Within r2SCAN, SrNiTeO₆ [P312] is found to have a magnetization M of 0.0 Bohr magnetons per atom.